First-principles data

Compound  Space group  Case  Theory  Remark  Result
an adlayer of N(CH3)2 on Al/Sc-terminated Al3Sc(111)  -  1.16 nm² cell  rev-vdW-DF2  not checked against measurements; the surface itself rearranges; at best metastable in rev-vdW-DF2; may be far too high, as forms that rebuild the surface were set aside  Ē_f per adsorbate (θ = 6.9 nm⁻², zero of energy: CH4(g), NH3(g), H2(g)) 1.85 eV
[ZrF3(OH)(H2O)4] dissolved in water  -  dodecahedral geometry, singlet state  B3LYP-D4/C-PCM with no outer waters  -  d(O–H) of the most positively charged hydrogen 0.971 Å; zero point energy EZP 305.5 kJ mol⁻¹; number of atoms directly bonded to the zirconium atom 8
OH-covered SiO2 (101) surface (α-cristobalite model) with 4.9 (Si-O)3Si-OH groups per nm²  -  etch step (*O)2ZrF2 + HF(g) → (*O)ZrF3···*OH (HF adding across the Zr-O back bond; once the site has reacted with 1 HF; Zr in place of the reacting Si atom; the site also has a dative bond to *OH), 1.63 nm² surface cell  transition-state theory on rev-vdW-DF2//r²SCAN+rVV10  r2SCAN+rVV10 missed its lab check on barriers  log10 of the gas-surface reaction rate per open site in s⁻¹ at 1 Torr and 600 °C, gas phase as the initial state 4.8; base-10 logarithm of the forward rate constant in s⁻¹ at 25 °C, with the adsorbed state as the initial state 10.5; base-10 logarithm of the forward rate constant in s⁻¹ at 250 °C, with the adsorbed state as the initial state 11.7; base-10 logarithm of the forward rate constant in s⁻¹ at 600 °C, with the adsorbed state as the initial state 12.3
hafnium(IV) silicate (HfSiO4)  I41/amd  Bi_Hf defect, charge-state-specific ground-state geometry  DFT-HSE06  not checked against measurements  relaxation volume of the defect with charge -1, electron chemical potential at the VBM 14.6 Å^3; relaxation volume of the defect with charge -1, electron chemical potential at the CBM 10.7 Å^3; strain derivative of the defect formation energy, dE_f/dε, for biaxial tension in the (001) plane, q = -1, EF at the VBM -282 meV/%; ∂E_form/∂ε for [100] uniaxial loading with free lateral relaxation, tensile strain positive, charge -1, Fermi energy at the VBM -134 meV/%
N_O defect in a-In-Ga-Zn-O with a cation ratio of In:Ga:Zn = 4:2:3  -  original O-site coordination: Ga, Zn and In at 1.83, 2.03 and 2.18 Å, respectively  DFT-r2SCAN  a learned potential made the glass; not checked against measurements, and a related check on crystals missed; a single hole may be bound too weakly; one site in one model  (0/+) charge transition level below the CBM 0.59 eV; (-/0) charge transition level below the CBM 0.15 eV; (0/+) charge transition level above the VBM 0.43 eV; (-/0) charge transition level above the VBM 0.86 eV
a-InGaZnO4 obtained at a quenching rate of 270 K ps⁻¹  -  O atom (neighbours Ga at 1.89 Å (which has 4 O), Ga at 1.91 Å (4 O), Ga at 1.98 Å (4 O); 1.68 Å from the defect) at an O vacancy (charge +2; the missing O was bonded to 1 In and 2 Ga; nearest metals Ga at 1.6 Å, Ga at 2.1 Å, In at 2.3 Å, In at 3.3 Å and Zn at 3.6 Å)  LAK ΔSCF on r²SCAN geometries  not checked against measurements; a learned potential made the glass; includes a lasting rearrangement of the glass; without the cell's charged background, about 0.2 eV higher per unit of positive charge  O 1s core-level binding energy shift relative to the O average in the defect-free film 1.17 eV
amorphous Al2O3 with 7.2 OH/nm²  -  reaction [C5H7O2]* + Mo(CO)6 → [C5H7O2]Mo(CO)5* + CO at a full inhibitor layer of acetylacetone (enol) (bound by Hacac + OH* → C5H7O2* + H2O; 3.6 per nm²), less one molecule per cell,, 1.11 nm² supercell, gas pressure 10 Pa  transition-state theory on ωB97M-V//r²SCAN+rVV10  not checked against measurements; one patch of a glass that a learned potential made; the slab has a lower form; with estimated vibrations  Arrhenius activation energy referenced to the adsorbed state at 250 °C 1.27 eV; log10 of the forward rate constant from the adsorbed state (s⁻¹) at 250 °C 1.0; decadic logarithm of the reverse reaction rate constant, k in s⁻¹, at 250 °C 7.9; decadic logarithm of the reaction probability per incident molecule at 250 °C -11.3
As on the Si sublattice at the coincidence-site interface of B20 CoSi(001) and O-terminated α-quartz SiO2(0001)  -  substitutional at the Si site under greatest compression, 1.54 nm² per solute, 8:7 supercell matching, rotation 0°, in-plane strain in SiO2 of 2.9% and 1.8%  DFT-r2SCAN  not checked against measurements; an idealized interface, with no sites tried inside the SiO2; the partner has distorted; the host has moments that may be an artifact; the interface was relaxed in a higher electronic state  solute segregation energy, referenced to a substitutional site in bulk CoSi (negative values favour segregation) -0.20 eV
carborundum (SiC)  F-43m  stretched along [111], otherwise unconstrained  DFT-r2SCAN  -  ε_trans (⊥ load, ⊥ [1-10]) at ε_axial = +1% -0.1 %; ε_trans (⊥ load, ⊥ [1-10]) at ε_axial = +2.5% -0.2 %; ε_trans (⊥ load, ⊥ [1-10]) at ε_axial = +5% -0.3 %; ε_trans (⊥ load, ⊥ [1-10]) at ε_axial = +7.5% -0.4 %; ε_trans (⊥ load, ⊥ [1-10]) at ε_axial = +10% -0.4 %; ε_trans (⊥ load, ⊥ [1-10]) at ε_axial = +12.5% -0.5 %
h-BN (monolayer, free-standing), defect: Si_B  -  -  rev-vdW-DF2  depends on the cell's size; a lower bound, as the guest's own compounds aren't counted; not checked against measurements  E_form of the neutral defect, B-rich, Si reference: diamond-structure bulk 3.01 eV; E_form of the neutral defect, N-rich, Si reference: diamond-structure bulk 0.46 eV
polar o-HfO2 with 25% of the cations replaced by Ce  -  zero stress, single Hf24Ce8O64 SQS cell, homogeneous polarization switching with polar and spacer layers interchanged  DFT-PBEsol  the same calculation in r2SCAN+rVV10 missed its lab check; real films switch at far lower fields  forward intrinsic coercive field (maximum-slope estimate from the switching path) 7.4 MV/cm; Ec (intrinsic, max. path slope, backward) 4.1 MV/cm
2H-aluminium nitride  -  V_N defect, spin magnetic moments of 0 and 1 μB in charge states +3 and +2, respectively  HISS  such values missed their lab check  spectral width of the emission at T = 0 K (e⁻ capture, initial q = +3) 0.60 eV
tetragonal (P42/nmc) Hf0.5Zr0.5O2 co-doped with 6.25 at.% La and 6.25 at.% P (cation basis)  -  unstressed, disorder represented by a single Hf14Zr14La2P2O64 quasirandom cell  DFT-PBEsol  not checked against measurements; the tetragonal cell is distorted, and is tetragonal only on average  shortest pseudocubic lattice parameter 5.095 Å; bpc (apc ≤ bpc ≤ cpc) 5.121 Å; longest pseudocubic lattice parameter 5.199 Å
gaseous InMe(NiPr2)⁺  -  singlet, cation of: (diisopropylamido)(methyl)indium  ωB97X-D3(BJ)  -  vibrational zero-point energy 6.312 eV
Si(001) 2×1 surface, H-terminated away from the reaction site, with one Ga atom in the nearest top-layer site of the same kind not bonded to the reaction site  -  reaction SiHCl3(g) → SiHCl2* + Cl* (dissociative adsorption) at the two atoms of one dimer (bare Si and bare Si), no H on Ga, 2.36 nm² surface cell  r²SCAN+rVV10  -  new Si-Si bond length in the product 2.34 Å; product-state bond length of the newly formed Cl–Si bond 2.08 Å
the gas-phase dissociative ionization e⁻ + SiH2(OH2) → SiH(OH2)⁺ + H + 2 e⁻  -  -  B2GP-PLYP-D3(BJ)//ωB97X-D3(BJ)  not checked against measurements  Eth (thermochemical, 0 K) 9.53 eV
the gas-phase dissociation ZrMe → Zr + CH3  -  -  CCSD(T)//ωB97X-D3(BJ)  not checked against measurements; a ground state's spin is unsure; spin-contaminated; an atom's spin-orbit lowering may be too small  bond dissociation energy (BDE) at 0 K 2.57 eV
nickel monosilicide (NiSi)  Pnma  freestanding 1.84 nm thick membrane with (010) surface orientation, made, 11 atomic layers thick, top surface covered by an ordered oxygen overlayer at 3.5 atoms nm⁻², T = 300 K, current ∥ [001]  DFT-r2SCAN  not checked against measurements  G_ball/W (ΔEF = -0.2 eV) 7.20 G₀/nm; G_ball/W (ΔEF = -0.1 eV) 7.97 G₀/nm; G_ball/W (ΔEF = +0.1 eV) 7.67 G₀/nm; G_ball/W (ΔEF = +0.2 eV) 7.42 G₀/nm
β-trisilicon tetranitride  -  nearest-neighbor V_N–Ge_Si pair, 3-coordinate N site, mean N–Si bond length 1.74 Å, spin-only moments 1 μB (charge -2) and 0 μB (charge -3), charge -2 in a higher-lying local minimum  DFT-HSE06  it has rearranged away from the named sites; such barriers missed their lab check, and real ones can be far lower  classical electron capture barrier at charge -2 from the configuration coordinate diagram 0.10 eV; Marcus barrier for conduction-band electron capture by the -2 charge state 0.10 eV; Eb (Marcus), hole capture, q = -3 2.16 eV
Pca2_1 Hf0.5Zr0.5O2 (110) slab in vacuum (8 cation layers)  -  polar direction c, Hf/Zr/Hf/Zr plane sequence, each surface loses 1 O and gains as many NH per 37 Å² cell  PBEsol on r²SCAN+rVV10 geometries  not checked against measurements; sensitive to the arrangement of H  abs. face-to-face vacuum-level offset 0.01 eV
pristine Ru(0001)  -  HfCl4 adsorbed on a full inhibitor layer of C6H6 (bound by C6H6 → C6H6*; 2.5 per nm²), less one molecule per cell,, 1.57 nm² supercell, gas pressure 10 Pa  transition-state theory on r²SCAN+rVV10  not checked against measurements; the inhibitors move aside, over an unknown barrier; with estimated vibrations  base-10 logarithm of the equilibrium fractional coverage of the intact adsorbate at 250 °C, without reactions 0.0
homogeneous gas reaction Zn(C2H5)2 + H → Zn(CH3CH)(C2H5) + H2 (abstraction by H)  -  -  transition-state theory with Eckart tunneling on r²SCAN-D4//ωB97X-D3(BJ)  -  log10(k∞/cm³ molecule⁻¹ s⁻¹) at 100 °C -9.9; log10(k∞/cm³ molecule⁻¹ s⁻¹) at 200 °C -9.9; log10(k∞/cm³ molecule⁻¹ s⁻¹) at 300 °C -10.0; log10(k∞/cm³ molecule⁻¹ s⁻¹) at 400 °C -10.0
NH2O⁻-mediated Si–N bond breaking in the Si(NH2)3-NHSiH3 cluster model of silicon nitride in water  -  associative pathway, 3 additional explicit waters, etchant concentration 1 mol/L  ωB97M-V/SMD//B3LYP-D4  this method missed its lab check; ωB97M-V's Si-N barriers are far below those from measured etch rates  ΔG‡ at 25 °C (maximum rise in G from the reactants or any prior minimum) 60.0 kJ mol⁻¹; lg(k/s⁻¹) per bond from Eyring theory at 25 °C and c(etchant) = 1 mol/L 2.3; dilute-limit log k at 25 °C (k = second-order Eyring rate constant per bond in M⁻¹ s⁻¹) 2.3
CaPb  P4/mmm  geometry optimized at the r²SCAN level  HSE06 + Boltzmann transport with a constant mean free path  the same calculation in r2SCAN missed its lab check; the lattice has imaginary phonons at 295 K in one or more functionals; the mean Hall coefficient's sign depends on the scattering that is assumed; so anisotropic that a polycrystal's value can lie far from the mean  single-band carrier concentration at 295 K from the absolute value of the mean RH 4.05 ×10²² cm⁻³; ratio of Hall mobility to mean free path (in nm) at 295 K 1.07 cm²/(V s)
zinc-blende InAs  F-43m  C on As's site, charge -1  PBEsol (partly with r²SCAN force constants) + T-matrix  not checked against measurements; the defect's scattering is probably a little low; a weak resonance can come from the cell's size; the host's gap nearly or wholly closes in this functional  phonon frequency at the scattering resonance 2.4 THz
bare Co(0001)  -  Cl atom (in ClMoO2; bonded to Mo, and to Co of the surface) of reacted MoO2Cl2 (split into ClMoO2 (on Co) and Cl (on Co)), coverage 1.19 per nm²  r²SCAN ΔSCF on r²SCAN+rVV10 geometries  its lab check passed, but had no case like this; other products may be lower  Cl 2p3/2 BE (vs. EF, one-point calibration to experiment) 198.74 eV
the aqueous cleavage of the Si-H bond of Si(OSiH3)2(SiH3)-H (a cluster model of silicon's native oxide) by F⁻  -  3 further explicit waters, etchant at 1 mol/L, associative path  DLPNO-CCSD(T)/CBS//B3LYP-D4 plus ωB97M-V/SMD solvation  this method missed its lab check  ΔG‡ at 25 °C (maximum rise in G from the reactants or any prior minimum) 83.2 kJ mol⁻¹; lg(k/s⁻¹) per bond from Eyring theory at 25 °C and c(etchant) = 1 mol/L -1.8
gas-phase reaction SiF4(NH3) → SiF4 + NH3  -  -  a collision-limit estimate on ωB97M(2)//PBE0-D3(BJ)  not checked against measurements; at the collision or kT/h limit  maximum possible log10 k∞ at 200 °C, k∞ in s⁻¹ 13.0
sinoite (disilicon dinitride oxide)  -  V_N defect, charge 0, spin 1/2, about C1 symmetry, nucleus: Si with 1 O at 1.62 Å and 3 N at 1.72 to 1.73 Å, 3.04 Å from the atom with the most spin  DFT-HSE06  a lower, rearranged state exists; the state is in doubt; the isotropic part lacks core polarization  ²⁹Si Fermi contact term -27.0 MHz; ²⁹Si anisotropic hyperfine parameter b (with A∥ = a + 2b) -1.83 MHz
pristine W(110)  -  reaction Hf(OtBu)4 → Hf(OtBu)3* + OtBu* (Hf(OtBu)4 = tetrakis(tert-butoxo)hafnium) at a full inhibitor layer of acetic acid (bound by AcOH → C2H3O2* + ½ H2; 7.4 per nm²), 1.48 nm² supercell, gas pressure 10 Pa  transition-state theory on r²SCAN+rVV10  not checked against measurements; a surface atom is drawn up, over an unknown barrier; from a constrained structure, not a true saddle; the inhibitors move aside, over an unknown barrier; with estimated vibrations  lg(A/s⁻¹) for the forward reaction of the adsorbed reactant, T = 250 °C 9.8; log10 of the forward rate constant from the adsorbed state (s⁻¹) at 250 °C -70.3
polar o-HfO2 with 75% of the cations replaced by Zr  -  unstressed, one Zr24Hf8O64 SQS, uniform polarization inversion, polar → tetragonal → reversed polar  r²SCAN+rVV10  -  volume per cation at the transition state 33.76 Å^3; calculated energy band gap (at the transition state) 4.75 eV
aqueous reaction of NH3 with Si(OH)3–NHSiH3 (a molecular model of silicon nitride) to cleave the Si–N linkage  -  associative pathway, 3 additional explicit waters, etchant concentration 1 mol/L  r²SCAN-D4/SMD//B3LYP-D4  this method missed its lab check; the change with temperature is unreliable; ωB97M-V's Si-N barriers are far below those from measured etch rates  lg(k/s⁻¹) per bond from Eyring theory at 80 °C and c(etchant) = 1 mol/L -1.0